Simulation summary

With DFT-LDA, we obtain for an O dopant on a F site in Ag₂F (P-3m1) (1/9 substitution) an electronic density of states near the Fermi level (within about 0.4 eV) of 0.117 states/eV per atom.
Calculations on a neutral native Ti interstitial in ordered Hf₀.₅Ti₀.₅Si (Pmc2₁) (32-atom host supercell) with DFT-LDA yield an electronic density of states near the Fermi level (within about 0.4 eV) of 0.392 states/eV per atom.
Calculations on an Al dopant on a Si site (site 3 of 6) in Si₆Ge₅Sn (P3m1) (5.56% Al substitution) with GGA-PBEsol yield an electronic density of states near the Fermi level (within about 0.4 eV) of 0.092 states/eV per atom.
With GGA-PBEsol, we obtain for Co₇Zr₄Ge₆ (Im-3m) an electronic density of states near the Fermi level (within about 0.4 eV) of 0.549 states/eV per atom.
Calculations on C49 ZrSi₂ with GGA-PBEsol yield an electronic density of states near the Fermi level (within about 0.4 eV) of 0.252 states/eV per atom.
With GGA-PBE, we obtain for Co₉S₈ (I4/mmm) an electronic density of states near the Fermi level (within about 0.4 eV) of 0.448 states/eV per atom.
With PBE+D3(BJ), we obtain for MoTiS₄ (P-6m2) an electronic density of states near the Fermi level (within about 0.4 eV) of 0.221 states/eV per atom.
With SCAN, we obtain for neutral Zr on the Ir site in IrZr₂ (I4/mcm) (24-atom host supercell) an electronic density of states near the Fermi level (within about 0.4 eV) of 1.045 states/eV per atom.
Calculations on NiAs-type ZrTe (P6₃/mmc) with DFT-LDA yield an electronic density of states near the Fermi level (within about 0.4 eV) of 0.422 states/eV per atom.
Calculations on a neutral B interstitial in RuB2 (Pmmn) (24-atom cell) with GGA-PBEsol yield an electronic density of states near the Fermi level (within about 0.4 eV) of 0.276 states/eV per atom.
With rev-vdW-DF2, we obtain for tetragonal LaC₂ (I4/mmm) an electronic density of states near the Fermi level (within about 0.4 eV) of 0.339 states/eV per atom.
Calculations on a neutral interstitial O atom in ZrHf₂CN₂ (P-3m1) (24-atom host supercell) with AM05 yield an electronic density of states near the Fermi level (within about 0.4 eV) of 0.196 states/eV per atom.
Calculations on a neutral Mo vacancy (site 1 of 2) in TiMoN2 (P3m1) (32-atom cell) with r²SCAN yield an electronic density of states near the Fermi level (within about 0.4 eV) of 0.402 states/eV per atom, a spin polarization near EF of -7.28 %, a net magnetic moment of the simulation cell (spin only) of 1.97 Bohr magnetons and a highest spin moment of any atom of 0.422 Bohr magnetons.
Calculations on neutral Ru on the Ir site (site 3 of 3) in Ir₅Ru₃ (Amm2) (32-atom host supercell) with SCAN yield an electronic density of states near the Fermi level (within about 0.4 eV) of 0.930 states/eV per atom.
With r²SCAN+rVV10, we obtain for a neutral native S interstitial in WNbSSe₃ (P3m1) (24-atom host supercell) an electronic density of states near the Fermi level (within about 0.4 eV) of 0.277 states/eV per atom.
With GGA-PBEsol, we obtain for TiNi5BSi2 (Amm2) an electronic density of states near the Fermi level (within about 0.4 eV) of 0.604 states/eV per atom.
With GGA-PBEsol, we obtain for a Ti dopant on a Nb site in Nb₂TaC₃ (P-3m1) (1/8 substitution) an electronic density of states near the Fermi level (within about 0.4 eV) of 0.342 states/eV per atom.
With r²SCAN, we obtain for RuPdSi4 (R-3m) an electronic density of states near the Fermi level (within about 0.4 eV) of 0.336 states/eV per atom.
With revPBE, we obtain for SnCd₆Sb (P4/mmm) (remark: doubtful) an electronic density of states near the Fermi level (within about 0.4 eV) of 0.303 states/eV per atom.
With GGA-PBE, we obtain for a Hf dopant on a Zr site in Ti₂ZrN₃ (C2/m) (1/5 substitution) an electronic density of states near the Fermi level (within about 0.4 eV) of 0.432 states/eV per atom.
With GGA-PBE, we obtain for Sc₂PBr₃ (P4/mmm) an electronic density of states near the Fermi level (within about 0.4 eV) of 0.328 states/eV per atom.
Calculations on a neutral vanadium vacancy defect in NbTa₂VC₄ (Pmm2) (32-atom host supercell) with rev-vdW-DF2 yield an electronic density of states near the Fermi level (within about 0.4 eV) of 0.363 states/eV per atom.
With r²SCAN, we obtain for Ge₇C (P3m1) an electronic density of states near the Fermi level (within about 0.4 eV) of 0.105 states/eV per atom.
Calculations on Rh5Ga2As (Pbam) with GGA-PBEsol yield an electronic density of states near the Fermi level (within about 0.4 eV) of 0.538 states/eV per atom.